monoclinic P21/c ZrO2 with 6.25% cation-site Sb doping and 1.56% of O sites vacant for charge compensation, 0 GPa, Zr30Sb2O63 quasirandom supercell, single configuration by r2SCAN+rVV10 → mean Born effective charge of Sb 4.41 e, mean Born effective charge of Zr 5.32 e, mean Born effective charge of O -2.67 e
charge-compensated Sb-doped tetragonal ZrO2 (P42/nmc) with Sb on 12.5% of cation sites and vacancies on 3.12% of O sites, 0 GPa, Zr28Sb4O62 quasirandom supercell, single configuration by r2SCAN+rVV10 (remark: the tetragonal cell is distorted, and is tetragonal only on average) → mean Born effective charge of Sb 4.31 e, mean Born effective charge of Zr 5.45 e, mean Born effective charge of O -2.74 e